C24H12B2N4S4 (P-1) by r2SCAN+rVV10 → splitting of the top two valence bands 0.12 eV
MgMnIr2 (P4/mmm) by r2SCAN meta-GGA → Mn 3d orbital occupancy per atom 5.5, Mn 3d-band center vs. EF (occupied states) -2.88 eV, Ir 5d orbital occupancy per atom 8.3, Ir 5d-band center vs. EF (occupied states) -2.77 eV